Within LAK on r2SCAN geometries, an In atom (bonded to 6 O; 3.54 Å from the defect) at an O vacancy holding two H (charge +2; as one H on metal and a hydroxyl; the missing O was bonded to 3 In and 1 Ga; nearest metals Ga at 1.9 Å, In at 2.3 Å, In at 2.4 Å, In at 2.6 Å and In at 3.5 Å) in low-density amorphous InGaZnO₄ (5.53 g/cm³) (remark: such values missed their lab check, which had only other elements; a learned potential made the glass; includes a lasting rearrangement of the glass; the sign means little, as η is near 1) is found to have a C_Q(¹¹⁵In) of 205 MHz.